Simulation summary

Calculations on initially bare Ru(10-10), after adsorbing 8.7 N per nm² (0.92 nm² cell) with r²SCAN+rVV10 (remark: from a provisional projection; r2SCAN+rVV10's magnetism here may be an artefact) yield a mean ICOHP per N–Ru bond, added N with 3 Ru neighbours of -5.02 eV and a mean N-Ru bond order (ICOBI) for added N bonded to 3 Ru of 0.74.